First-principles data

Formula  Case  Method  Remark  Energy relative to the wurtzite phase [meV per formula unit]
rock-salt GaN co-doped with 8.33 at.% Mg and 8.33 at.% Sn (cation basis)  zero stress, one Ga40Mg4Sn4N48 special quasirandom structure (SQS)  r2SCAN+rVV10  this method missed its lab check  709.3